Computed values

## SrO-terminated tetragonal SrTiO<sub>3</sub> (001), bare before modification, with 0.8 O/nm² substituted by 2 Cl each, 1.21 nm² surface cell
r²SCAN+rVV10 results
remark: from a provisional projection
initial-state average ICOHP of the back bonds to O left unbroken, for surface Sr that gains 1 added Cl neighbors: -0.62 eV
⟨ICOHP⟩ of intact Sr–O backbonds, after modification, surface Sr with 1 added Cl: -0.61 eV

## initially bare monoclinic WO3(001), after adsorbing 5.5 HCl per nm², 1.08 nm² cell
r²SCAN+rVV10 results
remark: from a provisional projection
initial-state average ICOHP of the back bonds to O left unbroken, for surface W that gains 1 added Cl neighbors: -7.01 eV
⟨ICOHP⟩ of intact W–O backbonds, after modification, surface W with 1 added Cl: -7.10 eV